Calculated properties

When the gas-phase dissociative electron attachment e⁻ + Mo(NtBu) → Mo⁻ + NtBu is calculated with CCSD(T)//ωB97X-D3(BJ) (remark: not checked against measurements; some of this molecule's thresholds have a large triples correction; a ground state's spin is unsure; spin-contaminated), the thermochemical threshold energy at 0 K is 3.05 eV. When the gas-phase dissociative ionization e⁻ + InMe(PH3) → InMe + PH3⁺ + 2 e⁻ is calculated with PBE0-D3(BJ)//ωB97X-D3(BJ) (remark: not checked against measurements), the thermochemical threshold energy at 0 K is 9.89 eV. When the gas-phase dissociative ionization e⁻ + HfCp(OH)3 → Hf(OH)3 + Cp⁺ + 2 e⁻ is calculated with PBE0-D3(BJ)//ωB97X-D3(BJ) (remark: not checked against measurements), the thermochemical threshold energy at 0 K is 12.27 eV. When the gas-phase dissociative ionization e⁻ + Ru(allyl)2(CO)2 → Ru(allyl)2(CO) + CO⁺ + 2 e⁻ is calculated with B2GP-PLYP-D3(BJ)//ωB97X-D3(BJ) (remark: not checked against measurements), the thermochemical threshold energy at 0 K is 15.76 eV. When the gas-phase dissociative electron attachment e⁻ + Sb(NMe2)2 → Sb(NMe2)⁻ + NMe2 is calculated with B2GP-PLYP-D3(BJ)//ωB97X-D3(BJ) (remark: not checked against measurements), the thermochemical threshold energy at 0 K is 1.11 eV. When the gas-phase dissociative electron attachment e⁻ + HfCp(OH)2 → Hf(OH)2 + Cp⁻ is calculated with r2SCAN-D4//ωB97X-D3(BJ) (remark: not checked against measurements), the thermochemical threshold energy at 0 K is 2.89 eV. We ran B2GP-PLYP-D3(BJ)//ωB97X-D3(BJ) on the gas-phase dissociative ionization e⁻ + SiH(NH2)2 → SiH(NH2)⁺ + NH2 + 2 e⁻ (remark: not checked against measurements) and found that its thermochemical threshold energy at 0 K is 11.14 eV. When e + NiI$_{2}$ → I + NiI+ + 2e (dissociative ionization, gas phase) is calculated with PBE0-D3(BJ)//ωB97X-D3(BJ) (remark: not checked against measurements; includes a large, rough spin-orbit shift; a ground state's spin is unsure), the thermochemical threshold energy at 0 K is 10.98 eV. We ran r2SCAN-D4//ωB97X-D3(BJ) on the ionizing collision of an electron with a free TiCl$_{2}$(OH)$_{2}$ molecule producing TiCl(OH)$_{2}$ + Cl⁺ + 2e (remark: not checked against measurements) and found that its thermochemical threshold energy at 0 K is 17.38 eV. We ran PBE0-D3(BJ)//ωB97X-D3(BJ) on electron ionization of gaseous CoF(CO) with neutral loss of CoF to leave CO⁺ and 2 free electrons (remark: not checked against measurements; a ground state's spin is unsure) and found that its thermochemical threshold energy at 0 K is 16.02 eV. We ran B2GP-PLYP-D3(BJ)//ωB97X-D3(BJ) on the gas-phase ion-pair dissociation e⁻ + WOS$_{2}$ → WOS⁺ + S⁻ + e⁻ (remark: not checked against measurements; spin-contaminated) and found that its thermochemical threshold energy at 0 K is 11.25 eV. When the gas-phase dissociative ionization e⁻ + ZnMe(NSi2H6) → ZnMe⁺ + NSi2H6 + 2 e⁻ is calculated with ωB97M-V//ωB97X-D3(BJ) (remark: not checked against measurements), the thermochemical threshold energy at 0 K is 11.33 eV.